First-principles data

According to r2SCAN, Cd2Ge3TeS5 (Cc) has a volume of 26.8 Å³ per atom.